Computed values

| compound | space group | system | theory | result |
|---|---|---|---|---|
| AuAl<sub>5</sub>Te<sub>8</sub> | P-42m | neutral Al-site vacancy, 1b site (0.5, 0.5, 0.5), under Al-rich conditions | r2SCAN+rVV10 | ΔE<sub>f</sub> 1.58 eV |
| BS<sub>2</sub> | P2<sub>1</sub>/c | B-site vacancy, 4e (0.02, 0.13, 0.25) | r2SCAN+rVV10 with HSE06 band edges | charge-state transition level (+1/0) referenced to the VBM 0.29 eV; charge-state transition level (+1/0) under the CBM 2.97 eV; charge-state transition level (0/-1) referenced to the VBM 1.42 eV; charge-state transition level (0/-1) under the CBM 1.84 eV |